Computed values

| Compound | Symmetry | Case | Method | Remark | Result |
|---|---|---|---|---|---|
| SnGa2Ba2GeSb6 | Pm, monoclinic | - | PBEsol | - | volume 30.6 Å³/atom |
| Zr3Fe | Cmcm | - | r2SCAN | - | density of states within about 0.4 eV of the Fermi level 1.178 states/eV per atom |
| rhombohedral bismuth selenide | R-3m, rhombohedral | S incorporated on the Se sublattice (6-fold site), 1 out of 21 | r2SCAN+D3(BJ)-ATM | - | substitution energy -0.10 eV |
| TiCu2 | - | (10-10) film, about 7 Å thick, with Co for the outermost Cu | PBEsol | - | magnetic moment 0.16 μB/atom |
| W5Al2 | R-3m, rhombohedral | - | HSE06 | - | formation energy 0.11 eV/atom |
| LaCsTe2 | R-3m, rhombohedral | - | PBEsol | - | volume 41.7 Å³/atom |
| NaCrF6 | Fm-3m | Sr substituting for Na, 1 in 4 | r2SCAN | doubtful: the run may have ended in a false, metastable or unconverged electronic or spin state | substitution energy -5.71 eV |
| Ni5Sc | P6/mmm, hexagonal | Al incorporated on the Ni sublattice (6-fold site), 3.33% Al-doped | PBEsol | doubtful | net spin moment of the cell 3.95 μB |